According to PBEsol, Li₄TaBiNb₂O₁₂ (C2, No. 5) has an electron band mass of 0.62 m₀. At the SevenNet-0+D3(BJ) (machine-learned potential) level, Sn(Ti) (site 2 of 3) in HfTi₃O₈ (hafnium titanium oxide) (P2, No. 3) (1-in-6 replacement) shows a substitution energy of 4.0 eV. At the HSE06@PBE level, the (010) surface of cotunnite-type CaH2 (Pnma) (8.9 Å film) shows a VBM depth below vacuum of 5.1 eV. At the PBEsol level, a (010)-oriented Be₃Zn₃S₄Se₂ surface (Cm, No. 8) (11.2 Å thick film) shows a VBM depth below vacuum of 6.2 eV. According to LDA, CdScInSe₄ (cadmium scandium indium selenide) (P222, No. 16) has a speed of sound (shear waves, polycrystal) of 1.597 km s⁻¹ and a Θ_D (elastic) of 177.6 K. At the r2SCAN level, a (112̄0)-oriented Al₂NP surface (R3m, No. 160) (8.7 Å thick film) (remark: doubtful: it includes the strain energy of another functional's geometry) shows a surface energy of 0.5 J m⁻². According to PBEsol, a (101̄0)-oriented wurtzite MgS surface (10.5 Å thick film) has a theoretical E_g (direct) of 3.191 eV. At the LDA level, the (11-20) surface of CoAg (P-6m2) (6.6 Å film) shows a magnetization M of 0.8 μB per atom. According to PBEsol, a neutral Se vacancy in Tl2Ga2SeTe3 (Fmm2) (32-atom cell) has an average outward displacement of the defect's nearest neighbors of -0.204 Å and a largest host-atom relaxation distance of 0.332 Å. According to HSE06, HfZrSe₄ (hafnium zirconium selenide) (I4̄m2, No. 119) (remark: doubtful: the step to a band edge, which was taken from another method's bands, may not hold here) has a theoretical bandgap energy of 0.5 eV. At the EAM (force field) level, intermetallic Ni₂Ag₃ (C2/m, No. 12) shows a compression modulus of 113 GPa. At the PBEsol level, a (112̄0)-oriented theta-TaN surface (5.9 Å thick film) shows a surface energy of 3.4 J m⁻².